When the reaction PC8H19O3* → C8H18 + PHO3* at a full inhibitor layer of octylphosphonic acid (bound by OctPO3H2 → PC8H18O3* + ½ H2; 5.4 per nm²) on clean (110) surface of tungsten (lateral cell area: 1.48 nm²) is calculated with rev-vdW-DF2//r²SCAN+rVV10 (remark: r2SCAN+rVV10 missed its lab check on layers' densities and losses), the E_a is 1.82 eV.
We ran transition-state theory on r²SCAN+rVV10 on the reaction O-H* + WCl5 → O-WCl4* + HCl on TiN(111) terminated by a full O overlayer where the next N plane would sit, with one H per three O (lateral cell area 0.93 nm², under 10 Pa of gas) (remark: this method missed its lab check on sticking probabilities; a lower path may exist; other bonds change too) and found that its decadic logarithm of the reverse reaction rate constant, k in s⁻¹, at 250 °C is 9.4 and its log10 of the reaction probability per impingement at T = 250 °C is -0.4.